DFT results

Formula; Case; Functional; Average length of the stretching bonds [Å]; Cartesian force constant of the bonded pair projected onto the bond axis [eV/Å²]; HB length (H...O) [Å]
alpha-cristobalite SiO2 (101) surface carrying 4.9 × 10¹⁴ single silanols/cm²; "band of the O-H stretch of weakly hydrogen-bonded OH bonded to Si (the lower in wavenumber of 2 such; one mode per cell) at the reacting site before the step O-H* + Si(nPr)Cl3 → O-Si(nPr)Cl2* + HCl, 1.6 nm² cell"; r2SCAN+rVV10; 0.968; 47.1; 2.30